Calculated properties

compound	space group	system	functional	result
ScMgB4	Pmmm	spin-orbit: if heavy	r2SCAN	ρph(300 K) along the best-conducting direction (r2SCAN, SOC-corrected where applicable) 7.43 μΩ·cm; ratio of worst-direction to best-direction resistivity in r2SCAN, after any SOC correction 1.63; r2SCAN Ziman electron-phonon resistivity at 77 K, SOC-corrected where applicable 0.28 μΩ·cm; relative temperature coefficient of the electron-phonon resistivity, d(ln ρ)/dT, at room temperature 0.577 % per K; r2SCAN Drude scattering time τ of electrons at room temperature, including any SOC correction 21.4 fs; plasma frequency ωp (r²SCAN, with any spin-orbit correction) 4.80 eV
TiSiSe	P4/nmm	spin-orbit: if heavy	r2SCAN	ρph(300 K) along the best-conducting direction (r2SCAN, SOC-corrected where applicable) 14.34 μΩ·cm; ratio of worst-direction to best-direction resistivity in r2SCAN, after any SOC correction 9.38; phonon contribution to the electrical resistivity at 77 K (Ziman formula) 2.11 μΩ·cm; r2SCAN phonon-limited temperature coefficient of resistivity α at room temperature with any correction for spin-orbit coupling 0.406 % per K; r2SCAN Drude scattering time τ of electrons at room temperature, including any SOC correction 34.4 fs; plasma frequency ωp (r²SCAN, with any spin-orbit correction) 2.64 eV
Ti3B4N	R-3m	spin-orbit: if heavy	r2SCAN	ρph(300 K) along the best-conducting direction (r2SCAN, SOC-corrected where applicable) 17.80 μΩ·cm; ratio of worst-direction to best-direction resistivity in r2SCAN, after any SOC correction 1.37; r2SCAN Ziman electron-phonon resistivity at 77 K, SOC-corrected where applicable 1.06 μΩ·cm; relative temperature coefficient of the electron-phonon resistivity, d(ln ρ)/dT, at room temperature 0.483 % per K; r2SCAN Drude scattering time τ of electrons at room temperature, including any SOC correction 10.1 fs; plasma frequency ωp (r²SCAN, with any spin-orbit correction) 4.73 eV
Cu2GaAl2	P-3m1	spin-orbit: if heavy	r2SCAN	ρph(300 K) along the best-conducting direction (r2SCAN, SOC-corrected where applicable) 7.62 μΩ·cm; ratio of worst-direction to best-direction resistivity in r2SCAN, after any SOC correction 1.64; r2SCAN Ziman electron-phonon resistivity at 77 K, SOC-corrected where applicable 1.38 μΩ·cm; r2SCAN phonon-limited temperature coefficient of resistivity α at room temperature with any correction for spin-orbit coupling 0.368 % per K; r2SCAN Drude scattering time τ of electrons at room temperature, including any SOC correction 12.4 fs; plasma frequency ωp (r²SCAN, with any spin-orbit correction) 6.73 eV
V4C3	Cmmm	-	r2SCAN	ρph(300 K) along the best-conducting direction (r2SCAN, SOC-corrected where applicable) 20.30 μΩ·cm
Y4AlS3	Pm-3m	spin-orbit: if heavy	r2SCAN	ρph(300 K) along the best-conducting direction (r2SCAN, SOC-corrected where applicable) 21.14 μΩ·cm; ratio of worst-direction to best-direction resistivity in r2SCAN, after any SOC correction 1.00; r2SCAN Ziman electron-phonon resistivity at 77 K, SOC-corrected where applicable 3.02 μΩ·cm; r2SCAN phonon-limited temperature coefficient of resistivity α at room temperature with any correction for spin-orbit coupling 0.371 % per K; r2SCAN Drude scattering time τ of electrons at room temperature, including any SOC correction 19.7 fs; r2SCAN plasma frequency 3.43 eV
Sc2SeS	P63/mmc	spin-orbit: if heavy	r2SCAN	ρph(300 K) along the best-conducting direction (r2SCAN, SOC-corrected where applicable) 33.57 μΩ·cm; ratio of worst-direction to best-direction resistivity in r2SCAN, after any SOC correction 2.89; phonon contribution to the electrical resistivity at 77 K (Ziman formula) 5.09 μΩ·cm; r2SCAN phonon-limited temperature coefficient of resistivity α at room temperature with any correction for spin-orbit coupling 0.380 % per K; r2SCAN Drude scattering time τ of electrons at room temperature, including any SOC correction 17.0 fs; plasma frequency ωp (r²SCAN, with any spin-orbit correction) 2.59 eV
Mg2CuIn	P4/mmm	spin-orbit: if heavy	r2SCAN	ρph(300 K) along the best-conducting direction (r2SCAN, SOC-corrected where applicable) 6.25 μΩ·cm; ratio of worst-direction to best-direction resistivity in r2SCAN, after any SOC correction 1.53; r2SCAN Ziman electron-phonon resistivity at 77 K, SOC-corrected where applicable 1.37 μΩ·cm; r2SCAN phonon-limited temperature coefficient of resistivity α at room temperature with any correction for spin-orbit coupling 0.351 % per K; r2SCAN Drude scattering time τ of electrons at room temperature, including any SOC correction 11.4 fs; plasma frequency ωp (r²SCAN, with any spin-orbit correction) 7.80 eV
ScAl2C2	P-3m1	spin-orbit: if heavy	r2SCAN	ρph(300 K) along the best-conducting direction (r2SCAN, SOC-corrected where applicable) 13.29 μΩ·cm; ratio of worst-direction to best-direction resistivity in r2SCAN, after any SOC correction 17.66; r2SCAN Ziman electron-phonon resistivity at 77 K, SOC-corrected where applicable 1.64 μΩ·cm; r2SCAN phonon-limited temperature coefficient of resistivity α at room temperature with any correction for spin-orbit coupling 0.431 % per K; r2SCAN Drude scattering time τ of electrons at room temperature, including any SOC correction 11.0 fs; r2SCAN plasma frequency 4.79 eV
Zr4C3O	Pm-3m	spin-orbit: if heavy	r2SCAN	ρph(300 K) along the best-conducting direction (r2SCAN, SOC-corrected where applicable) 20.36 μΩ·cm; ratio of worst-direction to best-direction resistivity in r2SCAN, after any SOC correction 1.00; r2SCAN Ziman electron-phonon resistivity at 77 K, SOC-corrected where applicable 1.66 μΩ·cm; relative temperature coefficient of the electron-phonon resistivity, d(ln ρ)/dT, at room temperature 0.456 % per K; r2SCAN Drude scattering time τ of electrons at room temperature, including any SOC correction 8.9 fs; plasma frequency ωp (r²SCAN, with any spin-orbit correction) 5.20 eV
CaPd	Cmcm	spin-orbit: if heavy	r2SCAN	ρph(300 K) along the best-conducting direction (r2SCAN, SOC-corrected where applicable) 10.52 μΩ·cm; ratio of worst-direction to best-direction resistivity in r2SCAN, after any SOC correction 2.33; r2SCAN Ziman electron-phonon resistivity at 77 K, SOC-corrected where applicable 3.07 μΩ·cm; r2SCAN phonon-limited temperature coefficient of resistivity α at room temperature with any correction for spin-orbit coupling 0.349 % per K; r2SCAN Drude scattering time τ of electrons at room temperature, including any SOC correction 33.5 fs; plasma frequency ωp (r²SCAN, with any spin-orbit correction) 3.06 eV
LiNbGa2	P4/mmm	spin-orbit: if heavy	r2SCAN	ρph(300 K) along the best-conducting direction (r2SCAN, SOC-corrected where applicable) 8.67 μΩ·cm; ratio of worst-direction to best-direction resistivity in r2SCAN, after any SOC correction 1.34; r2SCAN Ziman electron-phonon resistivity at 77 K, SOC-corrected where applicable 1.23 μΩ·cm; r2SCAN phonon-limited temperature coefficient of resistivity α at room temperature with any correction for spin-orbit coupling 0.385 % per K; r2SCAN Drude scattering time τ of electrons at room temperature, including any SOC correction 23.0 fs; plasma frequency ωp (r²SCAN, with any spin-orbit correction) 4.51 eV
Ca2Pd2Zn	Immm	spin-orbit: if heavy	r2SCAN	ρph(300 K) along the best-conducting direction (r2SCAN, SOC-corrected where applicable) 6.34 μΩ·cm; ratio of worst-direction to best-direction resistivity in r2SCAN, after any SOC correction 1.92; r2SCAN Ziman electron-phonon resistivity at 77 K, SOC-corrected where applicable 1.69 μΩ·cm; r2SCAN phonon-limited temperature coefficient of resistivity α at room temperature with any correction for spin-orbit coupling 0.351 % per K; Drude relaxation time at room temperature 19.7 fs; r2SCAN plasma frequency 5.22 eV
MgRhIn	P-62m	-	r2SCAN	ρph(300 K) along the best-conducting direction (r2SCAN, SOC-corrected where applicable) 9.99 μΩ·cm
LaRu2Ga2B	P4/mmm	spin-orbit: if heavy	r2SCAN	ρph(300 K) along the best-conducting direction (r2SCAN, SOC-corrected where applicable) 26.58 μΩ·cm; ratio of worst-direction to best-direction resistivity in r2SCAN, after any SOC correction 1.00; r2SCAN Ziman electron-phonon resistivity at 77 K, SOC-corrected where applicable 3.95 μΩ·cm; r2SCAN phonon-limited temperature coefficient of resistivity α at room temperature with any correction for spin-orbit coupling 0.368 % per K; r2SCAN Drude scattering time τ of electrons at room temperature, including any SOC correction 25.1 fs; plasma frequency ωp (r²SCAN, with any spin-orbit correction) 2.71 eV
LiNi2P2	I4/mmm	spin-orbit: if heavy	r2SCAN	ρph(300 K) along the best-conducting direction (r2SCAN, SOC-corrected where applicable) 18.67 μΩ·cm; ratio of worst-direction to best-direction resistivity in r2SCAN, after any SOC correction 1.18; r2SCAN Ziman electron-phonon resistivity at 77 K, SOC-corrected where applicable 2.72 μΩ·cm; r2SCAN phonon-limited temperature coefficient of resistivity α at room temperature with any correction for spin-orbit coupling 0.385 % per K; r2SCAN Drude scattering time τ of electrons at room temperature, including any SOC correction 11.5 fs; plasma frequency ωp (r²SCAN, with any spin-orbit correction) 4.52 eV
ScTiN2	I41/amd	spin-orbit: if heavy	r2SCAN	ρph(300 K) along the best-conducting direction (r2SCAN, SOC-corrected where applicable) 21.47 μΩ·cm; ratio of worst-direction to best-direction resistivity in r2SCAN, after any SOC correction 1.29; r2SCAN Ziman electron-phonon resistivity at 77 K, SOC-corrected where applicable 1.57 μΩ·cm; relative temperature coefficient of the electron-phonon resistivity, d(ln ρ)/dT, at room temperature 0.453 % per K; r2SCAN Drude scattering time τ of electrons at room temperature, including any SOC correction 7.0 fs; plasma frequency ωp (r²SCAN, with any spin-orbit correction) 5.48 eV
Ti2ZnAl3	Cmmm	spin-orbit: if heavy	r2SCAN	ρph(300 K) along the best-conducting direction (r2SCAN, SOC-corrected where applicable) 10.36 μΩ·cm; ratio of worst-direction to best-direction resistivity in r2SCAN, after any SOC correction 1.89; phonon contribution to the electrical resistivity at 77 K (Ziman formula) 1.21 μΩ·cm; r2SCAN phonon-limited temperature coefficient of resistivity α at room temperature with any correction for spin-orbit coupling 0.407 % per K; r2SCAN Drude scattering time τ of electrons at room temperature, including any SOC correction 19.1 fs; plasma frequency ωp (r²SCAN, with any spin-orbit correction) 4.18 eV
Sc2MgB6	R-3m	-	r2SCAN	ρph(300 K) along the best-conducting direction (r2SCAN, SOC-corrected where applicable) 13.24 μΩ·cm
Sc2TcCu	P4/mmm	-	r2SCAN	ρph(300 K) along the best-conducting direction (r2SCAN, SOC-corrected where applicable) 10.75 μΩ·cm
NiRuAl2	P4/mmm	spin-orbit: if heavy	r2SCAN	ρph(300 K) along the best-conducting direction (r2SCAN, SOC-corrected where applicable) 3.84 μΩ·cm; ratio of worst-direction to best-direction resistivity in r2SCAN, after any SOC correction 1.18; r2SCAN Ziman electron-phonon resistivity at 77 K, SOC-corrected where applicable 0.36 μΩ·cm; r2SCAN phonon-limited temperature coefficient of resistivity α at room temperature with any correction for spin-orbit coupling 0.405 % per K; Drude relaxation time at room temperature 51.9 fs; r2SCAN plasma frequency 4.82 eV
MgAg3	P4/mmm	spin-orbit: if heavy	r2SCAN	ρph(300 K) along the best-conducting direction (r2SCAN, SOC-corrected where applicable) 3.44 μΩ·cm; ratio of worst-direction to best-direction resistivity in r2SCAN, after any SOC correction 1.08; r2SCAN Ziman electron-phonon resistivity at 77 K, SOC-corrected where applicable 0.65 μΩ·cm; r2SCAN phonon-limited temperature coefficient of resistivity α at room temperature with any correction for spin-orbit coupling 0.353 % per K; Drude relaxation time at room temperature 20.4 fs; r2SCAN plasma frequency 8.24 eV
Zr3NbBe2B6	P6/mmm	spin-orbit: if heavy	r2SCAN	ρph(300 K) along the best-conducting direction (r2SCAN, SOC-corrected where applicable) 10.17 μΩ·cm; ratio of worst-direction to best-direction resistivity in r2SCAN, after any SOC correction 1.12; r2SCAN Ziman electron-phonon resistivity at 77 K, SOC-corrected where applicable 0.66 μΩ·cm; relative temperature coefficient of the electron-phonon resistivity, d(ln ρ)/dT, at room temperature 0.485 % per K; r2SCAN Drude scattering time τ of electrons at room temperature, including any SOC correction 23.0 fs; plasma frequency ωp (r²SCAN, with any spin-orbit correction) 4.49 eV
Sc3AsSe2	R-3m	spin-orbit: if heavy	r2SCAN	ρph(300 K) along the best-conducting direction (r2SCAN, SOC-corrected where applicable) 25.82 μΩ·cm; ratio of worst-direction to best-direction resistivity in r2SCAN, after any SOC correction 1.06; r2SCAN Ziman electron-phonon resistivity at 77 K, SOC-corrected where applicable 3.38 μΩ·cm; r2SCAN phonon-limited temperature coefficient of resistivity α at room temperature with any correction for spin-orbit coupling 0.374 % per K; r2SCAN Drude scattering time τ of electrons at room temperature, including any SOC correction 14.5 fs; plasma frequency ωp (r²SCAN, with any spin-orbit correction) 3.55 eV
YNiAl2	Cmcm	spin-orbit: if heavy	r2SCAN	ρph(300 K) along the best-conducting direction (r2SCAN, SOC-corrected where applicable) 12.34 μΩ·cm; ratio of worst-direction to best-direction resistivity in r2SCAN, after any SOC correction 2.28; r2SCAN Ziman electron-phonon resistivity at 77 K, SOC-corrected where applicable 2.52 μΩ·cm; r2SCAN phonon-limited temperature coefficient of resistivity α at room temperature with any correction for spin-orbit coupling 0.378 % per K; r2SCAN Drude scattering time τ of electrons at room temperature, including any SOC correction 16.3 fs; plasma frequency ωp (r²SCAN, with any spin-orbit correction) 3.94 eV
Ni3CuP8	C2/m	spin-orbit: if heavy	r2SCAN	ρph(300 K) along the best-conducting direction (r2SCAN, SOC-corrected where applicable) 14.29 μΩ·cm; ratio of worst-direction to best-direction resistivity in r2SCAN, after any SOC correction 1.79; phonon contribution to the electrical resistivity at 77 K (Ziman formula) 1.76 μΩ·cm; r2SCAN phonon-limited temperature coefficient of resistivity α at room temperature with any correction for spin-orbit coupling 0.412 % per K; r2SCAN Drude scattering time τ of electrons at room temperature, including any SOC correction 21.6 fs; plasma frequency ωp (r²SCAN, with any spin-orbit correction) 3.48 eV
Ba2Cu3	R-3m	spin-orbit: if heavy	r2SCAN	ρph(300 K) along the best-conducting direction (r2SCAN, SOC-corrected where applicable) 25.02 μΩ·cm; ratio of worst-direction to best-direction resistivity in r2SCAN, after any SOC correction 1.50; r2SCAN Ziman electron-phonon resistivity at 77 K, SOC-corrected where applicable 5.90 μΩ·cm; r2SCAN phonon-limited temperature coefficient of resistivity α at room temperature with any correction for spin-orbit coupling 0.344 % per K; r2SCAN Drude scattering time τ of electrons at room temperature, including any SOC correction 17.3 fs; r2SCAN plasma frequency 3.17 eV
Nb2AlSiAs2	P-4m2	spin-orbit: if heavy	r2SCAN	ρph(300 K) along the best-conducting direction (r2SCAN, SOC-corrected where applicable) 25.99 μΩ·cm; ratio of worst-direction to best-direction resistivity in r2SCAN, after any SOC correction 1.92; r2SCAN Ziman electron-phonon resistivity at 77 K, SOC-corrected where applicable 3.85 μΩ·cm; r2SCAN phonon-limited temperature coefficient of resistivity α at room temperature with any correction for spin-orbit coupling 0.380 % per K; r2SCAN Drude scattering time τ of electrons at room temperature, including any SOC correction 12.9 fs; plasma frequency ωp (r²SCAN, with any spin-orbit correction) 3.51 eV
Li4Ag3Se	Cmcm	spin-orbit: if heavy	r2SCAN	ρph(300 K) along the best-conducting direction (r2SCAN, SOC-corrected where applicable) 8.88 μΩ·cm; ratio of worst-direction to best-direction resistivity in r2SCAN, after any SOC correction 455.73; r2SCAN Ziman electron-phonon resistivity at 77 K, SOC-corrected where applicable 2.27 μΩ·cm; r2SCAN phonon-limited temperature coefficient of resistivity α at room temperature with any correction for spin-orbit coupling 0.369 % per K; Drude relaxation time at room temperature 19.0 fs; r2SCAN plasma frequency 4.34 eV
vanadium hemicarbide	P-3m1	-	r2SCAN	ρph(300 K) along the best-conducting direction (r2SCAN, SOC-corrected where applicable) 21.37 μΩ·cm
Zr3O2	R-3c	-	r2SCAN	ρph(300 K) along the best-conducting direction (r2SCAN, SOC-corrected where applicable) 56.12 μΩ·cm
Ni3Ge4	C2/m	-	r2SCAN	ρph(300 K) along the best-conducting direction (r2SCAN, SOC-corrected where applicable) 15.98 μΩ·cm